DFT results

We ran PBEsol on CsHTe (space group P21/m) and found that its lowest optical phonon frequency at Γ (imaginary shown as negative) is 13.70 cm^-1, its relative permittivity ε_r (electronic contribution, averaged over directions) is 3.539 and its long-wavelength index of refraction (isotropic average) is 1.881. We ran PET-MAD-S 1.6 (machine-learned potential) on Al1 H1 Na1 Sb1 (space group R3m, rhombohedral) and found that its lowest optical phonon frequency at Γ (imaginary shown as negative) is 76.24 cm^-1.